DFT results

[r²SCAN+rVV10] Cs3SbO4 (Pnma): bulk over shear modulus = 2.57, longitudinal sound speed = 3.12 km/s, transverse sound speed = 1.58 km/s, mean sound speed = 1.77 km/s, Debye temperature = 181 K, minimum lattice thermal conductivity = 0.41 W/(m K)
[DFT (r2SCAN)] PdPt2Zn8 (Immm) (remark: metallic, and in good metals electrons carry most of the heat): bulk over shear modulus = 4.08, longitudinal sound speed = 4.06 km/s, transverse sound speed = 1.75 km/s, mean sound speed = 1.97 km/s, Debye temperature = 240 K, minimum lattice thermal conductivity = 0.70 W/(m K)
[r²SCAN+U] Fe9O10 (P-1): bulk over shear modulus = 2.53, longitudinal sound speed = 6.73 km/s, transverse sound speed = 3.42 km/s, mean sound speed = 3.84 km/s, Debye temperature = 523 K, minimum lattice thermal conductivity = 1.6 W/(m K)
[DFT (r2SCAN)] Ti2FeB2 (P4/mbm) (remark: metallic, and in good metals electrons carry most of the heat): bulk over shear modulus = 1.17, longitudinal sound speed = 9.24 km/s, transverse sound speed = 5.84 km/s, mean sound speed = 6.43 km/s, Debye temperature = 881 K, minimum lattice thermal conductivity = 2.5 W/(m K)
[DFT (r2SCAN)] Y2Co3Ga (P63/mmc) (remark: metallic, and in good metals electrons carry most of the heat): bulk over shear modulus = 2.24, longitudinal sound speed = 4.78 km/s, transverse sound speed = 2.53 km/s, mean sound speed = 2.82 km/s, Debye temperature = 330 K, minimum lattice thermal conductivity = 0.84 W/(m K)
[r²SCAN+rVV10] Nd3MnBi5 (P63/mcm) (remark: metallic, and in good metals electrons carry most of the heat): bulk over shear modulus = 3.22, longitudinal sound speed = 2.92 km/s, transverse sound speed = 1.37 km/s, mean sound speed = 1.54 km/s, Debye temperature = 150 K, minimum lattice thermal conductivity = 0.34 W/(m K)
[r²SCAN+rVV10] CaMnC (P4/nmm) (remark: metallic, and in good metals electrons carry most of the heat): bulk over shear modulus = 1.60, longitudinal sound speed = 6.00 km/s, transverse sound speed = 3.50 km/s, mean sound speed = 3.89 km/s, Debye temperature = 457 K, minimum lattice thermal conductivity = 1.1 W/(m K)
[r²SCAN+rVV10] C12H20Si2 (C2221): bulk over shear modulus = 2.39, longitudinal sound speed = 3.60 km/s, transverse sound speed = 1.86 km/s, mean sound speed = 2.09 km/s, Debye temperature = 294 K, minimum lattice thermal conductivity = 0.92 W/(m K)
[DFT (r2SCAN)] Sr2AuN (R3m): bulk over shear modulus = 1.93, longitudinal sound speed = 3.50 km/s, transverse sound speed = 1.94 km/s, mean sound speed = 2.16 km/s, Debye temperature = 222 K, minimum lattice thermal conductivity = 0.49 W/(m K)
[DFT (r2SCAN)] ZrNiAl5 (P4/mmm) (remark: metallic, and in good metals electrons carry most of the heat): bulk over shear modulus = 1.59, longitudinal sound speed = 7.17 km/s, transverse sound speed = 4.19 km/s, mean sound speed = 4.65 km/s, Debye temperature = 548 K, minimum lattice thermal conductivity = 1.4 W/(m K)
[r²SCAN+rVV10] ordered Sn0.5Ge0.5S (Pmn21): bulk over shear modulus = 1.38, longitudinal sound speed = 3.67 km/s, transverse sound speed = 2.23 km/s, mean sound speed = 2.46 km/s, Debye temperature = 259 K, minimum lattice thermal conductivity = 0.56 W/(m K)
[DFT (r2SCAN)] AgZn4 (Immm) (remark: metallic, and in good metals electrons carry most of the heat): bulk over shear modulus = 4.05, longitudinal sound speed = 3.89 km/s, transverse sound speed = 1.68 km/s, mean sound speed = 1.89 km/s, Debye temperature = 230 K, minimum lattice thermal conductivity = 0.67 W/(m K)